Calculated properties

In2NiYb (space group Cmcm, no. 63), (135) face by r²SCAN (remark: on (135), next to Ni and Yb) => E_FS(CH4 dissociation, adjacent fragments, r²SCAN) -0.13 eV
Ge2N16Si9Ti (space group Pm, no. 6) by r²SCAN => formation energy from the elements -1.09 eV atom⁻¹